Calculated properties

* Ca2La3Ge3 (P6_3/mcm, No. 193): DFT (r2SCAN) total magnetic moment per atom 0.00 μB per atom
* HoNiGe (Pnma, No. 62): DFT (r2SCAN) (remark: 4f moments left out) total magnetic moment per atom 0.00 μB per atom
* KCd4Ga5S12 (P1, No. 1): r²SCAN+rVV10 total magnetic moment per atom 0.00 μB per atom
* Ba4InSbO8 (Cmmm, No. 65): DFT (PBEsol) total magnetic moment per atom 0.00 μB per atom
* scandium aluminate (ScAlO3) (Pm-3m, No. 221): DFT (r2SCAN) total magnetic moment per atom 0.00 μB per atom
* RbDyCdSe3 (Cmcm, No. 63): r²SCAN+rVV10 (remark: 4f moments left out) total magnetic moment per atom 0.00 μB per atom
* LiBeP (P4/nmm): DFT (r2SCAN) total magnetic moment per atom 0.00 μB per atom
* SrMg5Ge2 (Immm, No. 71): DFT-LDA total magnetic moment per atom 0.00 μB per atom
* Ca2Pd5Cu5 (Pmmm): DFT (r2SCAN) total magnetic moment per atom 0.00 μB per atom
* FeB-type zirconium monogermanide: r²SCAN+rVV10 total magnetic moment per atom 0.00 μB per atom
* CdI2-type hafnium ditelluride: optB88-vdW total magnetic moment per atom 0.00 μB per atom
* CaPd4Au8 (I4/mmm): DFT (r2SCAN) total magnetic moment per atom 0.00 μB per atom